First-principles data

With GGA-PBEsol, we obtain for Fe2CoNiGe8 in Immm (-0.8% biaxial strain in the (010) plane) a net magnetization of 0.1 μB per atom.
With r²SCAN, we obtain for Ir$_2$InB in Cmcm, #63 an atomic volume of 14 Å³/atom.
Calculations on SrAg$_3$Al$_2$ in P6/mmm, #191 with AM05 yield a mean density of states in a window of roughly ±0.2 eV centred on E$_F$ of 0.478 states/eV per atom.
Calculations on NbHfPt$_2$S$_8$ in C2/m, #12 with HSE (remark: doubtful: it includes the strain energy of another functional's geometry) yield an E$_{form}$ of -0.9 eV/atom.
Calculations on CsPbI$_3$ (cesium lead triiodide) in Cmcm, #63 (+1.6% biaxial strain in the (001) plane) with GGA-PBEsol yield a calculated bandgap of 2.2 eV.
With r2SCAN+rVV10, we obtain for ZrHf3SSe7 in Cm a calculated bandgap of 0.7 eV.
With GGA-PBEsol, we obtain for Pb3SnSe3Te in Amm2 (-3% biaxial strain in the (001) plane, other dimensions held) a reflectance R at λ = 589 nm of 65.04 %, a real part of the complex refractive index at 589 nm of 5.403, an absorption index k at 589 nm of 4.564, a real part of the complex refractive index at 193 nm of 1.215 and an absorption index k at 193 nm of 1.512.
Calculations on RbSrCl₃ in P4/mbm, tetragonal with BEEF-vdW (remark: doubtful) yield a direction-averaged hole mass m$_h$ (harmonic mean) of 1.921 m₀.
Calculations on ZnTa$_4$In$_5$ in P4/mmm, #123 with HSE yield a mean density of states in a window of roughly ±0.2 eV centred on E$_F$ of 0.449 states/eV per atom.
Calculations on VSe2 in P42/mnm with LDA yield a net magnetization of 0.0 μB per atom.
With r²SCAN, we obtain for TaSnSe$_2$ in P6$_3$/mmc, #194 a mean density of states in a window of roughly ±0.2 eV centred on E$_F$ of 0.357 states/eV per atom, a G$_{VRH}$ of 29.16 GPa, a Young's modulus (Voigt–Reuss–Hill average) of 76.52 GPa, a C11 of 141.7 GPa, a C12 of 40.08 GPa and a C13 of 19.83 GPa.
Calculations on CmS$_2$ in P2$_1$/m, #11 (+0.8% uniaxial strain along [001]) with HSE yield a net magnetization of 0.0 μB per atom.
Experiment gives unstrained ZnSiP2 (I-42d) an electron mass of 0.11 m_e (300 K, Hall effect). Calculations on chalcopyrite zinc silicon phosphide in I$\bar{4}$2d, #122 (-1.6% biaxial strain in the (110) plane) with GGA-PBEsol yield an average electron effective mass of 0.34 m₀.
Calculations on Se$_3$Te$_2$ in Cc, #9 (+1.2% biaxial strain in the (001) plane) with r2SCAN+D3(BJ) yield a direction-averaged hole mass m$_h$ (harmonic mean) of 0.839 m₀.
Calculations on LaO$_2$ in Fm$\bar{3}$m, #225 with HSEsol yield a calculated bandgap of 0.0 eV.
Calculations on NbCu2 in P6/mmm with HSE (remark: without LO-TO splitting) yield a highest optical phonon frequency at Γ of 240 cm-1.